Simulation summary

At the r²SCAN level, an In atom (bonded to 6 O; 3.17 Å from the defect) at an O vacancy (charge +2; the missing O was bonded to 1 In and 3 Zn; nearest metals Zn at 2.0 Å, Zn at 2.1 Å, In at 2.3 Å, Zn at 2.6 Å and In at 3.2 Å) in amorphous form of InGaZnO4 (remark: not checked against measurements; a learned potential made the glass; without the cell's charged background, about 0.2 eV higher per unit of positive charge; with the core hole its sign may differ) shows an initial-state In 1s binding energy relative to the average for indium in the defect-free film of 0.15 eV and a defect-induced initial-state shift in the In 1s binding energy of the same atom of 0.17 eV.